Na2ZnSiO4 (C2221) by MACE-MPA-0 (machine-learned potential) -> incompressibility 69 GPa
ordered W₀.₂₅Mo₀.₇₅N (P-3m1, no. 164) by PBEsol -> density of electronic states g(E) within roughly 0.2 eV on either side of the Fermi level 0.361 states/eV per atom
Br2 Se1 Si1 (C2/m, no. 12) by rev-vdW-DF2 -> atomic volume 26.2 Å3/atom
Co2 Ge2 Ir1 Ni1 (P-4m2, no. 115) by SevenNet-l3i5 (machine-learned potential) -> elastic stiffness c44 10.54 GPa, ν_VRH 0.421
ordered Mg₀.₇₅Zn₀.₂₅O (C2/m, no. 12) by SevenNet-l3i5+D3(BJ) (machine-learned potential) -> atomic volume 9.5 Å3/atom
Na3ClI2 (P-3m1) by LDA -> elastic stiffness c13 19.34 GPa, elastic stiffness c33 35.67 GPa, elastic stiffness c44 17.88 GPa
CaZn3O4 (Pm) by rigid-ion Morse (force field) -> atomic volume 13.1 Å3/atom
SrFCl (P4/nmm), on the lattice of BaFCl by GW (G0W0@PBEsol) -> computed band-gap energy 7.86 eV
Ge1 Ni1 Pt1 Si1 (P2₁/m, no. 11), ε_biax = -0.75% in the (100) plane by PBE -> computed band-gap energy 0.00 eV
AlGaN2 (P4/mmm), +1% uniaxial strain along [110], other dimensions held by PBEsol -> static εr 32.8
B6 Cr2 La1 (Immm, no. 71), in the unit cell of ThCr₂B₆ by r²SCAN -> density of electronic states g(E) within roughly 0.2 eV on either side of the Fermi level 0.421 states/eV per atom
O10 Ta3 V1 (Amm2, no. 38), ε_biax = +2.25% in the (100) plane by PBE -> computed band-gap energy 1.68 eV
C2 Hf1 Ta1 (Cm, no. 8), ε_biax = -1% in the (001) plane by PBE -> density of electronic states g(E) within roughly 0.4 eV on either side of the Fermi level 0.257 states/eV per atom, energy relative to the unstrained structure 4.935 meV per atom, mean biaxial stress (tension positive) -6.778 GPa
FeCo3 (Pm-3m) by PBEsol -> incompressibility 223 GPa
B1 C3 Nb6 (Amm2, no. 38) by r²SCAN+SOC (remark: doubtful: it includes the strain energy of another functional's geometry) -> formation energy per atom -0.38 eV per atom
Mn1 O3 Zr1 (R3c, no. 161) by MACE-MPA-0 (machine-learned potential) -> Hill shear modulus 57.61 GPa, Hill-averaged Young's modulus 154.5 GPa, ν_VRH 0.341, polycrystalline longitudinal sound velocity 6.955 km/s, transverse elastic wave velocity in the polycrystal 3.416 km/s, θD^el 484.9 K